crystal  case  functional  remark  E_rel (refs. bulk R-3c α phase and free H2O, 0 K) [meV per cation]
freestanding (10-10)-oriented α-Al2O3 (corundum structure, R-3c) film 12 cation layers thick  3 adsorbed H2O per face per 62 Å² surface unit cell, indices based on a 4.8 × 4.8 × 13.0 Å unit cell  LDA on r2SCAN+rVV10 geometries  not checked against measurements  106.5